compound  symmetry  method  mass per unit volume [g/cc]  E_coh [eV atom⁻¹]  density of states at the Fermi level [per eV per atom]
Cd1 Ga1 Ni3 S2  R-3m, no. 166  r²SCAN  6.58  3.85  0.213